Simulation summary

At the B2GP-PLYP-D3(BJ)//ωB97X-D3(BJ) level, the ionizing collision of an electron with a free LaCl2I molecule producing LaClI + Cl⁺ + 2e (remark: not checked against measurements) shows a thermochemical threshold energy at 0 K of 18.06 eV.
According to ωB97M-V//ωB97X-D3(BJ), the ionizing collision of an electron with a free CHBr3 molecule producing CBr3 + H⁺ + 2e has a thermochemical threshold energy at 0 K of 17.43 eV.
According to r2SCAN-D4//ωB97X-D3(BJ), the Y⁺ + F + 2e⁻ channel of gas-phase YF electron ionization (remark: not checked against measurements; a ground state's spin is unsure) has a thermochemical threshold energy at 0 K of 12.79 eV.
According to PBE0-D3(BJ)//ωB97X-D3(BJ), the gas-phase dissociative ionization e⁻ + NEt → C2H5⁺ + N + 2 e⁻ (parent molecule: ethylnitrene) (remark: not checked against measurements) has a thermochemical threshold energy at 0 K of 11.42 eV.
According to r2SCAN-D4//ωB97X-D3(BJ), the gas-phase dissociative electron attachment e⁻ + CoCp → Co⁻ + Cp (remark: not checked against measurements) has a thermochemical threshold energy at 0 K of 1.96 eV.
According to ωB97M-V//ωB97X-D3(BJ), the gas-phase dissociative ionization e⁻ + Mo(CO)3(CNMe) → Mo(CO)2(CNMe)⁺ + CO + 2 e⁻ (CNMe: methyl isocyanide) (remark: not checked against measurements; far from the other functionals; a ground state's spin is unsure) has a thermochemical threshold energy at 0 K of 8.30 eV.
According to CCSD(T)//ωB97X-D3(BJ), the gas-phase dissociative ionization e⁻ + TeCl(NHMe) → Te(NHMe)⁺ + Cl + 2 e⁻ (remark: not checked against measurements; a ground state's spin is unsure) has a thermochemical threshold energy at 0 K of 10.43 eV.
At the PBE0-D3(BJ)//ωB97X-D3(BJ) level, the gas-phase DEA reaction BClBr2 + e⁻ → BBr2⁻ + Cl (remark: not checked against measurements) shows a thermochemical threshold energy at 0 K of 3.52 eV.
According to r2SCAN-D4//ωB97X-D3(BJ), the gas-phase dissociative electron attachment e⁻ + Hacac → CH3C(OH)CHCO + CH3⁻ (parent molecule: acetylacetone (enol)) (remark: not checked against measurements) has a thermochemical threshold energy at 0 K of 3.67 eV.
According to r2SCAN-D4//ωB97X-D3(BJ), the gas-phase dissociative electron attachment e⁻ + CoMe(CO)2 → CoMe(CO)⁻ + CO (remark: not checked against measurements) has a thermochemical threshold energy at 0 K of -0.17 eV.
At the CCSD(T)//ωB97X-D3(BJ) level, the gas-phase ion-pair formation e⁻ + ScHEt2 → ScHEt⁺ + C2H5⁻ + e⁻ (remark: not checked against measurements) shows a thermochemical threshold energy at 0 K of 9.14 eV.
According to B2GP-PLYP-D3(BJ)//ωB97X-D3(BJ), the gas-phase dissociative electron attachment e⁻ + FeCpH → FeH⁻ + Cp (remark: not checked against measurements) has a thermochemical threshold energy at 0 K of 3.13 eV.
At the ωB97M-V//ωB97X-D3(BJ) level, the gas-phase dissociative ionization e⁻ + Ta(NtBu)Br → TaBr + NtBu⁺ (rearranged) + 2 e⁻ (remark: not checked against measurements; includes a large, rough spin-orbit shift; a ground state's spin is unsure; spin-contaminated) shows a thermochemical threshold energy at 0 K of 11.82 eV.
According to B2GP-PLYP-D3(BJ)//ωB97X-D3(BJ), the gas-phase dissociative ionization e⁻ + InMe3(NH3) → InMe3⁺ + NH3 + 2 e⁻ (remark: not checked against measurements) has a thermochemical threshold energy at 0 K of 8.58 eV.
At the PBE0-D3(BJ)//ωB97X-D3(BJ) level, the gas-phase electron-impact dissociative ionization e + CoCl2(PH3) → CoCl2⁺ + PH3 + 2e (remark: not checked against measurements) shows a thermochemical threshold energy at 0 K of 11.15 eV.
At the PBE0-D3(BJ)//ωB97X-D3(BJ) level, the gas-phase dissociative ionization e⁻ + AsH2(iPr) → AsH(iPr)⁺ (rearranged) + H + 2 e⁻ (remark: not checked against measurements) shows a thermochemical threshold energy at 0 K of 10.72 eV.
At the PBE0-D3(BJ)//ωB97X-D3(BJ) level, the electron-induced dipolar dissociation of gaseous ReH4 into H⁻ and ReH3⁺ (remark: not checked against measurements) shows a thermochemical threshold energy at 0 K of 9.83 eV.
According to PBE0-D3(BJ)//ωB97X-D3(BJ), the gas-phase DEA reaction POBr3 + e⁻ → PBr3 + O⁻ (remark: not checked against measurements) has a thermochemical threshold energy at 0 K of 3.63 eV.
At the CCSD(T)//ωB97X-D3(BJ) level, the gas-phase ion-pair dissociation e⁻ + C2H5F → CH2FCH2⁺ (rearranged) + H⁻ + e⁻ (parent molecule: fluoroethane) (remark: not checked against measurements) shows a thermochemical threshold energy at 0 K of 11.38 eV.
At the ωB97M-V//ωB97X-D3(BJ) level, the gas-phase dissociative electron attachment e⁻ + InH3(AsH3) → InH3⁻ + AsH3 (remark: not checked against measurements) shows a thermochemical threshold energy at 0 K of -0.22 eV.
At the B2GP-PLYP-D3(BJ)//ωB97X-D3(BJ) level, the gas-phase dissociative electron attachment e⁻ + SiHBrI2 → SiBrI2⁻ + H (remark: not checked against measurements) shows a thermochemical threshold energy at 0 K of 0.34 eV.
According to CCSD(T)//ωB97X-D3(BJ), the gas-phase ion-pair formation e⁻ + SiCpH → SiH⁺ + Cp⁻ + e⁻ (remark: not checked against measurements) has a thermochemical threshold energy at 0 K of 9.18 eV.
According to PBE0-D3(BJ)//ωB97X-D3(BJ), the gas-phase dissociative ionization e⁻ + Ta(iPr)F4 → Ta(iPr)F3⁺ (rearranged) + F + 2 e⁻ (remark: not checked against measurements) has a thermochemical threshold energy at 0 K of 12.57 eV.
According to B2GP-PLYP-D3(BJ)//ωB97X-D3(BJ), the gas-phase dissociative ionization e⁻ + MoCp(NO) → Mo(NO) + Cp⁺ + 2 e⁻ (remark: not checked against measurements; a ground state's spin is unsure) has a thermochemical threshold energy at 0 K of 12.00 eV.
According to r2SCAN-D4//ωB97X-D3(BJ), the electron-induced dipolar dissociation of gaseous NiO2 into O⁻ and NiO⁺ (remark: not checked against measurements; a ground state's spin is unsure) has a thermochemical threshold energy at 0 K of 10.98 eV.
According to ωB97M-V//ωB97X-D3(BJ), the gas-phase ion-pair formation e⁻ + NCl → N⁺ + Cl⁻ + e⁻ (remark: not checked against measurements) has a thermochemical threshold energy at 0 K of 13.77 eV.
At the r2SCAN-D4//ωB97X-D3(BJ) level, the reaction Mo(CO)5(PF3)(g) + e⁻ → Mo(CO)4(PF3)(g) + CO⁺(g) + 2e⁻ (remark: not checked against measurements) shows a thermochemical threshold energy at 0 K of 15.62 eV.
According to ωB97M-V//ωB97X-D3(BJ), the gas-phase dissociative ionization e⁻ + tBuCOOH → tBu⁺ + HOCO + 2 e⁻ (parent molecule: pivalic acid) has a thermochemical threshold energy at 0 K of 10.48 eV.
At the B2GP-PLYP-D3(BJ)//ωB97X-D3(BJ) level, the gas-phase dissociative ionization e⁻ + Ta(NtBu)Cl3 → TaCl3⁺ + NtBu + 2 e⁻ (remark: not checked against measurements) shows a thermochemical threshold energy at 0 K of 14.15 eV.
According to B2GP-PLYP-D3(BJ)//ωB97X-D3(BJ), the gas-phase dissociative electron attachment e⁻ + SiH2(OSiMe3) → SiH(OSiMe3)⁻ + H (remark: not checked against measurements) has a thermochemical threshold energy at 0 K of 1.95 eV.
At the ωB97M-V//ωB97X-D3(BJ) level, the ionizing collision of an electron with a free LaCl3(OH2) molecule producing LaCl2(OH2) + Cl⁺ + 2e (remark: not checked against measurements) shows a thermochemical threshold energy at 0 K of 18.58 eV.
According to ωB97M-V//ωB97X-D3(BJ), the ionizing collision of an electron with a free SiHClBrI molecule producing SiHBrI + Cl⁺ + 2e (remark: not checked against measurements) has a thermochemical threshold energy at 0 K of 17.59 eV.